Within transition-state theory on optB88-vdW//r²SCAN+rVV10, the reaction Si(nPr)(OMe)3 → Si(nPr)(OMe)2* + OMe* (Si(nPr)(OMe)3 = trimethoxy(propyl)silane) on Cu2O(100) with 5.6×10¹⁴ cm⁻² bridging OH (copper native oxide model) (1.43 nm² supercell, gas pressure 10 Pa) (remark: r2SCAN+rVV10 missed its lab check on sticking probabilities; a lower path may exist; with estimated vibrations) is found to have a log10 k_fwd (k_fwd in s⁻¹, adsorbed reactant) at 250 °C of -0.7.
OsGe2 (C2/m, monoclinic) (crystal structure from r²SCAN, cell edges b, c, a in order of increasing length) was studied in PBEsol + Boltzmann transport with a constant mean free path (remark: not checked against measurements; it has a gap, or nearly one, in some functional, so may be no metal), where its transverse ordinary magnetoresistance Δρ/ρ_0 (three-axis mean, B × mean free path = 100 T·nm) equals 1.9 %, its transverse ordinary magnetoresistance Δρ/ρ_0 (three-axis mean, B × mean free path = 1000 T·nm) equals 82 %, its three-axis-averaged longitudinal orbital magnetoresistance at Bλ = 100 T·nm equals 0.74 % and its three-axis-averaged longitudinal orbital magnetoresistance at Bλ = 1000 T·nm equals 19 %.
Within LAK, CaCuIn2 (Cmcm) (r2SCAN structure, axes a < c < b) is found to have an average Fermi velocity of 8.30 ×10⁵ m/s.
One impact of a neutral 8 eV He atom on bare W(100) surface (normal impact, in-plane distance from the aim point 1.45 Å for outermost-layer W and 1.35 Å for W at depth 1.5 Å, sample at 0 K, depths referenced to the topmost host atom, negative outward) was studied in r²SCAN molecular dynamics (remark: one trajectory, not a mean), where its lattice kinetic energy of the slab at time 152.8 fs equals 1.77 eV.
RuCl(CO)3 adsorbed on the Ru(0001) surface was studied in RPBE//rev-vdW-DF2 (remark: the same calculation in rev-vdW-DF2 missed its lab check), where its formation energy with Ru(s), CH4(g), H2O(g), HCl(g) and H2(g) as reference species equals 3.95 eV.
Within rev-vdW-DF2//r²SCAN+rVV10, the reaction [C4H9S]* + HfCl4 → Cl* + [C4H9S]HfCl3* at a full inhibitor layer of butanethiol (bound by BuSH + OH* → C4H9S* + H2O; 3.1 per nm²), less one molecule per cell, on amorphous Ta2O5 with 4.7×10¹⁴ OH/cm² (surface cell area 1.27 nm²) (remark: not checked against measurements; one patch of a glass that a learned potential made; the slab has a lower form) is found to have a ΔE_r for forming the adsorbed products from the non-interacting reactants of -1.52 eV and a net reaction energy with reactants and products at infinite separation of 0.41 eV.
Within harmonic transition-state theory on RPBE//rev-vdW-DF2, the splitting of adsorbed SiF3N(CH3)2 into adsorbed SiF2N(CH3)2 and one fluorine adatom on the silicon-terminated (10-11) plane of hexagonal MoSi2 is found to have a 300 °C reverse rate constant per site at unit coverages, log10(k/s⁻¹) of -1.7 and a log10 of the reactive sticking probability at 300 °C of -21.9.
Within HSE06 on r²SCAN geometries, an O atom (bonded to 3 Ga at 1.84 to 2.15 Å) in amorphous gallium zinc oxide with an atomic Ga:Zn ratio of 5:1 (pristine structure from quench run 1) (remark: such values missed their lab check; a learned potential made the glass) is found to have a ¹⁷O C_Q of 6.09 MHz.
The reaction Si-O + H2O → Si-OH + H-O of one molecule with one Si-O bond in porous OSG (SiCOH) with CH3/Si = 2/3 (Si27C18O45H54 cell) (attack on Si bonded to 3 O and 1 C, cleaving one typical 1.63 Å bond to O that bridges 2 Si at 133°) was studied in PBE0-D3(BJ) on r²SCAN+rVV10 geometries (remark: not checked against measurements; the glass is a bond-switching model), where its relative energy ΔE of the reactant complex (free gas + empty glass = 0) equals -0.29 eV.
Within r²SCAN + Landauer transport, the Σ33 (714)[11-2] symmetric tilt grain boundary in bcc Mo (remark: this method missed its lab check) is found to have an area-specific resistance of 0.804 fΩ m², a mean probability of electron backscattering at the interface of 49.2 % and a Landauer conductance per unit area of 0.6112 ×10¹⁵ S/m².
Within transition-state theory on r²SCAN+rVV10, the reaction SnCl4(g) + H* → SnCl3* + HCl(g) (exchange with a surface group; the two bonds swap partners) at a surface Si atom on hydrogen-terminated Si(001)-2×1 surface (2.36 nm² supercell) (remark: not checked against measurements; a higher saddle may lie on the way; other bonds change too) is found to have a common logarithm of the rate constant in s⁻¹ for the adsorbed reactant to cross the barrier at 800 °C of 8.2 and a common logarithm of the rate constant in s⁻¹ for the adsorbed reactant to cross the barrier at 1000 °C of 9.0.
the Ni + Sb system (two neutral atoms in free space) (lowest state found, referenced to the free atoms) was studied in scalar-relativistic Hartree-Fock (remark: not checked against measurements), where its interaction energy at a separation of 0.7 Å equals 666.3 eV, its interaction energy at a separation of 0.8 Å equals 410.2 eV, its interaction energy at a separation of 0.9 Å equals 260.5 eV, its interaction energy at a separation of 1 Å equals 166.3 eV, its interaction energy at a separation of 1.1 Å equals 104.7 eV and its interaction energy at a separation of 1.2 Å equals 67.39 eV.
A beryllium-for-carbon substitution (Be_C) in 4H-SiC (substitutional 2a site bonded to 4 Si, mean bond length at the site 1.89 Å, atoms exchanged with the pure elemental phases) was studied in r²SCAN with HSE06 band edges (remark: not checked against measurements), where its defect formation energy with E_F halfway between the VBM and CBM equals 5.83 eV and its stable charge state q at midgap E_F equals 0.00 e.
Within HSE06 on r²SCAN geometries, an In atom (bonded to 5 O; 3.04 Å from the defect) at interstitial H (charge -1; as a hydroxyl; nearest metals Ga at 2.3 Å, In at 2.4 Å, Ga at 2.4 Å, Ga at 2.6 Å and In at 3.0 Å) in glassy InGaZnO4 (remark: such values missed their lab check, which had only other elements; a learned potential made the glass; metals trap two of the electrons, and in HSE06 such forms are almost never as stable as charge +1; includes a lasting rearrangement of the glass) is found to have a C_Q(¹¹⁵In) of -184 MHz.
A Zn atom (neighbours O at 1.92, 1.97, 2.10 and 2.35 Å; H at 1.64 Å; nearest metal Zn at 2.78 Å; 1.64 Å from the defect) at an O vacancy holding two H (charge 0; as two H on metals; the missing O was bonded to 1 In and 3 Zn; nearest metals Zn at 1.9 Å, Zn at 1.9 Å, In at 2.1 Å, Zn at 2.2 Å and In at 3.6 Å) in non-crystalline In–Ga–Zn oxide with [In]:[Ga]:[Zn] = 5:1:6 was studied in HSE06 on r²SCAN geometries (remark: such values missed their lab check; a learned potential made the glass), where its ⁶⁷Zn quadrupole coupling constant (C_Q) equals -19.5 MHz and its EFG tensor asymmetry equals 0.62.
Within LAK with a full core hole on r²SCAN geometries, an O atom (neighbours Zn at 1.97 Å (which has 4 O), Zn at 2.00 Å (4 O), Zn at 2.01 Å (4 O), Zn at 2.03 Å (4 O)) in amorphous In-Ga-Zn oxide (In:Ga:Zn = 1:1:2) (defect-free, quenched sample 3, 1 eV broadening, energy scale calibrated to ZnO's measured peak) (remark: not checked against measurements; a learned potential made the glass) is found to have a X-ray absorption cross-section σ at O K-edge peak 1 of 2 of 1.30 Mb and an O K-edge absorption cross section at the 2nd of 2 peaks of 0.50 Mb.
Within PBEsol (partly with r²SCAN force constants) + T-matrix and Boltzmann transport, a lead-for-silicon substitution (Pb_Si) in zinc-blende GeSi (modeled as ordered, uncharged defects at 1E20/cm³) (remark: the same calculation in r2SCAN missed its lab check; the real, disordered material conducts heat much less well) is found to have a lattice thermal conductivity at 300 K with defect scattering from the mass difference only of 38.5 W/m-K and a κ_L (300 K, defect IFC perturbation only) of 75.3 W/m-K.
Within ωB97M-V//ωB97X-D3(BJ), gaseous Si(SiMe3)F3 (name: trifluoro(trimethylsilyl)silane) is found to have a cation relaxation energy (E_relaxed − E_neutral geometry) of -1.01 eV.
the second transition state in the aqueous oxidation of the Si-Ge bond of SiF3-GeH3 (a cluster model of SiGe) by HO2⁻ (3 further explicit waters, etchant at 1 mol/L, multistep oxidation; at this point: Ge-O forms, Si-Ge breaks, O-O breaks and H transfer) was studied in B3LYP-D4/C-PCM, where its r(Si–Ge_leaving) equals 2.537 Å and its abs(ν_imag) equals 458 cm-1.
PhEt adsorbed on α-cristobalite SiO2(101) with 4.9 single silanols per nm² (adsorbed as the whole molecule, 0.61 per square nanometre) was studied in HSE06-D3//r²SCAN+rVV10 (remark: the same calculation in r2SCAN+rVV10 missed its lab check), where its ΔE_ads (negative means binding) equals -0.75 eV.
the reaction CoCp2* → Co(cyclo[CCHCHCHCH])(Cp)* + H* on Co/Si-terminated CoSi(100) precovered with 20.5 Co per nm² (supercell area of 1.56 nm²) was studied in harmonic transition-state theory on optB88-vdW//rev-vdW-DF2 (remark: the same calculation in rev-vdW-DF2 missed its lab check on clean surfaces' barriers; may be too fast, as any rise to the separated fragments isn't counted), where its log10 of the reactive sticking probability at 300 °C equals 0.0.
An S atom (bonded to H and C, and to Ti of the surface) of intact adsorbed MeSH on bare C54-TiSi2(001) (coverage 0.64 per nm²) was studied in r²SCAN+rVV10 (remark: the thin slab distorts; the surface is metastable, as it has a lower form), where its sulfur–hydrogen bond length equals 1.35 Å, its sulfur–carbon bond length equals 1.82 Å, its adsorbate–surface S–Ti bond length equals 2.57 Å and its vertical position with respect to the top non-H surface atom prior to adsorption equals 2.6 Å.
As in place of one N atom 2.4 Å below the N-terminated ε-TaN(10-11) surface was studied in r²SCAN+rVV10 on rescaled rev-vdW-DF2 geometries (remark: the same calculation in rev-vdW-DF2 missed its lab check on pure metals), where its substitution energy (As taken from gaseous AsH3 minus 3/2 H2, N returned to gaseous NH3 minus 3/2 H2) equals 4.60 eV and its ΔE_seg (this site minus the equivalent site at 4.8 Å depth) equals -0.23 eV.
An osmium-for-silicon substitution (Os_Si) in β-Si3N4 (net spin moment: 0 μB for charge 0, 1 μB for charge -1) was studied in r2SCAN (remark: this method missed its lab check), where its acceptor level (−1/0) above E_v equals 2.90 eV and its acceptor level (−1/0) below E_c equals 2.09 eV.